At the r2SCAN+SOC level, a neutral Hf-on-Ti antisite (site 2 of 3) in HfTi5N6 (space group P4/mmm) (48-atom cell) shows a N(E) within ~0.4 eV of EF of 0.401 states/eV per atom.
At the r2SCAN+SOC level, Ta3B4 (space group Immm, #71) shows a N(E) within ~0.4 eV of EF of 0.261 states/eV per atom.
According to MVS, AuAl (space group I4/mcm, #140) has a N(E) within ~0.2 eV of EF of 0.281 states/eV per atom.
According to rev-vdW-DF2, GeSbTe3 (space group P21/m, #11) has a calculated band-gap energy of 0.00 eV.
According to rVV10, a two-dimensional crystal of Hf2Zr2SnS10 (space group C2/m, #12) (2 layers) has a cleaving energy of 0.39 J/m2.
At the LDA+SOC level, ordered NpAs0.75P0.25 (space group Im-3m, #229) (remark: doubtful: it includes the strain energy of another functional's geometry) shows a mixing enthalpy with respect to Pm-3m NpAs and Pm-3m NpP of 13.06 meV per atom.
At the r2SCAN+D4 level, ordered Mg0.5Cd0.5S0.75Se0.25 (space group Pmmm, #47) shows a formation energy from the elements of -1.18 eV per atom.
According to HSE06+D3, a two-dimensional crystal of HfS2Br2 (space group C2/m, #12) (2 layers) has an electron affinity (EA) of 4.01 eV.